Simulation summary

Calculations on a Si dangling bond (backed by two O and one Si) with added Cl near the interface of SiO2 on Si(111) (z = 1.4 Å into amorphous SiO₂, with z = 0 at interface 1) with HSE06 (remark: one site in one model) yield a net spin moment, q = 0 of 0.00 Bohr magnetons, a d(Cl–Si), shortest bond of the Cl atom, q = 0 of 2.078 Å and an IAO charge of the Cl atom, charge state 0 of -0.29 e.
With HSE06, we obtain for a C DB (three Si back bonds) with the DB atom replaced by Sb near the interface of SiO₂ on the (0001) and (000-1) faces of 4H-SiC (1.0 Å deep in 4H-SiC, interface 2, C-face (0001̄) 4H-SiC/SiO₂) (remark: one site in one model; its depth differs with its charge) a net spin moment, q = +1 of 1 Bohr magnetons, a d(Sb–Si), shortest bond of the Sb atom, q = +1 of 2.469 Å, an IAO charge of the Sb atom, charge state +1 of 0.25 e and a Hirshfeld spin population of the most spin-polarized atom, Sb, charge state +1 of 0.30 Bohr magnetons.
With HSE06, we obtain for oxygen vacancy with incorporated nitrogen near the interface between amorphous SiO₂ and the amorphous InGaZnO₄ beneath it (z = 3.1 Å into amorphous InGaZnO₄, with z = 0 at interface 2) (remark: one site in one model) a net spin moment, q = +3 of 2 Bohr magnetons, a d(N–O), shortest bond of the N atom, q = +3 of 1.231 Å, an IAO charge of the N atom, charge state +3 of -0.23 e and a Hirshfeld spin population of the most spin-polarized atom, N, charge state +3 of 0.99 Bohr magnetons.
With HSE06, we obtain for interstitial O near the interface of amorphous HfO2 on amorphous SiO2 (6.0 Å into the amorphous HfO2 from interface 1, bonded to 2 O at charge +2, bonded to 3 Hf at charge -2) (remark: one site in one model; the defect moves or rebonds away from this site; its depth differs with its charge) a net spin moment, q = -1 of 1 Bohr magnetons, a d(O–Hf), shortest bond of the O atom, q = -1 of 2.022 Å, an IAO charge of the O atom, charge state -1 of -0.73 e and a Hirshfeld spin population of the most spin-polarized atom, O, charge state -1 of 0.78 Bohr magnetons.
With HSE06, we obtain for V_N defect in the interface region of Si₃N₄ on GaN(11̄00) (d = 4.4 Å from interface 2 into GaN, NN: 4 Ga) (remark: one site in one model) a net spin moment, q = 0 of 1 Bohr magnetons, a R_min(Ga-Ga) across the vacancy (charge 0) of 2.95 Å and a Hirshfeld spin population of the most spin-polarized atom, Ga, charge state 0 of 0.15 Bohr magnetons.
With HSE06, we obtain for the (V_O + Cl) complex near the interface of a HfO₂/SiO₂ stack on a Si(001) substrate (interface 1 (upper Si(001) against SiO₂) + 0.1 Å into a-SiO₂) (remark: one site in one model) a net spin moment, q = +1 of 0.00 Bohr magnetons, a d(Cl–Si), shortest bond of the Cl atom, q = +1 of 2.181 Å and an IAO charge of the Cl atom, charge state +1 of -0.11 e.